Calculations on mercury replacing lithium (HgLi) in LiF (I4/mmm) ((001)-oriented, in-plane biaxial strain of +0.5%, 1 of 16 sites doped) with SevenNet-0 (machine-learned potential) yield an energy of substitution of 5.81 eV.